{"formula": "CsIF2", "sg": "R-3m", "xc": "HLE17", "remark": "doubtful", "hole mass (harmonic mean over directions) [m_e]": 3.193}
{"formula": "Na2PdF3Cl", "sg": "Amm2", "xc": "GGA-PBEsol", "remark": "without LO-TO splitting", "top optical phonon [cm-1]": 521}